{"formula": "Re", "sg": "P6_3/mmc", "case": "Ca_Re at the (0001) I2 stacking fault", "xc": "DFT (r2SCAN)", "Bader charge on Ca at the site closest to the fault plane [e]": 1.17, "distance between calcium and its closest atom, for Ca on the site nearest the fault plane [angstrom]": 2.862, "QTAIM charge of Ca at a site remote from the fault [e]": 1.14, "d_NN(Ca) far from the fault [angstrom]": 2.849, "V_rel (far from the fault) [Å3]": 8.1}
{"formula": "Ru", "sg": "P6_3/mmc", "case": "cleavage along a (0001) plane doped with Ca at Ru sites, Ca coverage 3.95 atoms nm⁻² or 1 per 4 primitive 1×1 cells, no net cell charge, cleavage through a 2.13 Å interlayer gap, Ca on the relaxed free surface after separation", "xc": "DFT (r2SCAN)", "partial charge on calcium from Bader analysis [e]": 1.33, "nearest Ca–Ru separation [angstrom]": 2.992, "z(Ca) − z(topmost host atom) [angstrom]": 1.32}
{"formula": "an extra Ca atom in amorphous sp²-bonded BN", "case": "charge +2, mean over cells' lowest sites", "xc": "DFT (r2SCAN)", "remark": "the glass is a bond-switching model", "atoms-in-molecules (AIM) charge on Ca [e]": 1.61, "net magnetic moment (spin) [μB]": 0}
{"formula": "CaF2", "sg": "Fm-3m", "case": "vacancy of F, charge -1", "xc": "DFT (r2SCAN)", "remark": "leaves out electrons in basins with no nucleus", "mean Bader charge on 4 Ca atoms at 2.3 Å from the defect centre [e]": 1.54, "mean Bader charge on 6 F atoms at 2.8 Å from the defect centre [e]": -0.87, "mean Bader charge on 6 F atoms at 3.9 Å from the defect centre [e]": -0.85}